DFT results

## rutile (titanium dioxide), Hᵢ defect, charge 0, spin 1/2, about C1 symmetry, nucleus: O with 3 Ti at 1.88 to 2.02 Å, 2.02 Å from the atom with the most spin
DFT-HSE06 results
remark: the sign means little, as η is near 1
e²qQ/h for ¹⁷O: 1.32 MHz
electric field gradient asymmetry parameter: 0.94

## As-doped 2H-MoSe₂ (P63/mmc, 6.25% of Se sites substituted, 2.0×10²¹ cm⁻³), layered crystal in bulk form, neutral dopant superlattice, r2SCAN+rVV10 cell parameters of the undoped host, SOC excluded
r2SCAN on r2SCAN+rVV10 geometries results
remark: the same calculation in HSE06 missed its lab check
computed band gap change of the undoped host at the same hole concentration in a jellium background: 0.016 eV

## cubic silicon [Fd3̄m], cleavage fracture on a (111) plane decorated with As_Si substitutional defects, As areal density 1.95 nm⁻², i.e. 1 per 4 in-plane primitive cells, uncharged cell, interlayer spacing 2.36 Å at the cut
r2SCAN+rVV10 on r2SCAN geometries results
remark: not checked against measurements
rigid ΔW_sep per As atom (doped minus pure crystal): -1.59 eV
critical stress σc for rigid cleavage, estimated at the r²SCAN peak-stress opening: 19.7 GPa
relative change in maximum cleavage stress with respect to the pristine crystal, estimated at the separation where the r²SCAN traction peaks: -13.2 %

## reaction Ru(dmpd)2* → Ru(CH3C(CH)CHC(CH2)CH3)(dmpd)* + H* on Ru(0001) precovered with 5.0 H per nm², 1.59 nm² cell, dmpd: 2,4-dimethylpentadienyl
r2SCAN+rVV10//rev-vdW-DF2 results
remark: the same calculation in rev-vdW-DF2 missed its lab check on clean surfaces' barriers; the search may have missed a lower arrangement of the layer; the barrier may be too low, as DFT didn't follow the whole path; no saddle, as the path falls straight to the products; the top lies below the separated reactants or products
forward barrier on the proposed reaction coordinate, measured from the adsorbed reactant: -0.14 eV